When C$_2$H$_6$TeI$_2$ (C2/c, No. 15) is calculated with r2SCAN+rVV10, the [101]-direction electron mass is 0.11 m₀, the m$_e$*[010] is 6.9 m₀ and the [10−1]-direction electron mass is 8.6 m₀.
We ran r2SCAN meta-GGA on potassium silver rhodium fluoride (KAg$_2$RhF$_6$) (R-3, No. 148) and found that its ab-plane effective electron mass is 0.60 m₀ and its m$_e$* along c is 0.63 m₀.
We ran r2SCAN meta-GGA on KYCu2O4 (P4/mmm) and found that its ab-plane effective electron mass is 0.57 m₀ and its m$_e$* along c is 14 m₀.
We ran r2SCAN meta-GGA on Rb3LaAc2O6 (C2/m) and found that its effective electron mass at 16° to the c direction is 0.55 m₀ and its electron effective mass perpendicular to that direction is 0.53 m₀.
When Na2SrMnCl6 (R3) is calculated with r2SCAN+U+rVV10, the ab-plane effective electron mass is 13 m₀ and the m$_e$* along c is 16 m₀.
We ran r2SCAN+U on magnesium manganese oxide (Mg$_2$Mn$_3$O$_8$) (C2/m, No. 12) and found that its m$_e$*[010] is 3.5 m₀, its conduction-band effective mass along the bc-plane normal is 3.5 m₀ and its m$_e$* along c is 4.1 m₀.
We ran r2SCAN meta-GGA on La3MoN5 (I4/mcm) and found that its ab-plane effective electron mass is 0.95 m₀ and its m$_e$* along c is 2.2 m₀.
We ran r2SCAN+U on magnesium gallium chromium oxide (MgGaCrO$_4$) (P4$_1$22, No. 91) and found that its ab-plane effective electron mass is 2.3 m₀ and its m$_e$* along c is 6.0 m₀.
We ran r2SCAN meta-GGA on lithium uranium tin sulfide (Li$_3$USn$_2$S$_6$) (C2/m, No. 12) and found that its m$_e$* (8° from [100]) is 5.3 m₀, its m$_e$*[010] is 13 m₀ and its effective electron mass at 8° to the ab-plane normal is 14 m₀.
We ran r2SCAN+rVV10 on Pr2GeBr2 (P-3m1) and found that its ab-plane effective electron mass is 0.21 m₀ and its m$_e$* along c is 0.95 m₀.
We ran r2SCAN+rVV10 on UIBrF (R3m) and found that its ab-plane effective electron mass is 0.85 m₀ and its m$_e$* along c is 33 m₀.
We ran r2SCAN meta-GGA on rubidium ytterbium zirconium fluoride (RbYbZrF$_7$) (Cmcm, No. 63) and found that its m$_e$* along c is 5.6 m₀, its m$_e$*[010] is 17 m₀ and its electron mass parallel to the a-axis is 46 m₀.
When RuS$_3$O$_9$ (Cc, No. 9) is calculated with r2SCAN meta-GGA, the m$_e$* (5° from a*) is 1.2 m₀ and the m$_e$*[010] is 42 m₀.
When SrCr(PO$_4$)$_2$ (P-1, No. 2) is calculated with r2SCAN+U, the electron effective mass at 16° from [110] is 18 m₀ and the electron effective mass at 15° from [1−1−1] is 31 m₀.
When C$_{20}$H$_{16}$F$_8$I$_4$O$_4$ (P-1, No. 2) is calculated with r2SCAN+rVV10, the m$_e$* at 7° from the (010) plane normal is 3.0 m₀, the effective electron mass at 13° to the c direction is 3.8 m₀ and the m$_e$* (25° from [100]) is 36 m₀.
We ran r2SCAN+rVV10 on rubidium thulium telluride (RbTmTe$_4$) (P4/nbm, No. 125) and found that its ab-plane effective electron mass is 0.44 m₀ and its m$_e$* along c is 5.6 m₀.
When FrLi$_5$(BO$_3$)$_2$ (C2/c, No. 15) is calculated with r2SCAN meta-GGA, the m$_e$* (7° from a*) is 0.39 m₀, the effective electron mass at 7° to the c direction is 0.58 m₀ and the m$_e$*[010] is 0.61 m₀.
We ran r2SCAN meta-GGA on francium rubidium fluoride (Fr$_3$RbF$_4$) (Cmmm, No. 65) and found that its m$_e$* along c is 0.36 m₀, its m$_e$*[010] is 0.37 m₀ and its electron mass parallel to the a-axis is 0.38 m₀.
When FrInH4 (I41/amd) is calculated with r2SCAN meta-GGA, the ab-plane effective electron mass is 0.49 m₀ and the m$_e$* along c is 1.1 m₀.
We ran r2SCAN meta-GGA on GdHSe (P-6m2, No. 187) and found that its ab-plane effective electron mass is 0.36 m₀ and its m$_e$* along c is 0.80 m₀.
We ran r2SCAN+rVV10 on K2PI5 (I4mm) and found that its ab-plane effective electron mass is 0.39 m₀ and its m$_e$* along c is 1.2 m₀.
We ran r2SCAN+rVV10 on barium yttrium aluminum sulfide (Ba$_2$YAlS$_5$) (Cmc2$_1$, No. 36) and found that its electron mass parallel to the a-axis is 0.31 m₀, its m$_e$* along c is 0.51 m₀ and its m$_e$*[010] is 1.2 m₀.
When kyawthuite (BiSbO$_4$) is calculated with r2SCAN meta-GGA, the m$_e$* (⊥ ab) is 0.50 m₀, the electron mass parallel to the a-axis is 0.59 m₀ and the m$_e$*[010] is 0.71 m₀.
When Ag3Ga(PO4)2 (C2/m) is calculated with r2SCAN meta-GGA, the electron effective mass at 6° from [10−1] is 0.44 m₀, the electron effective mass at 14° from [101] is 0.48 m₀ and the m$_e$*[010] is 0.66 m₀.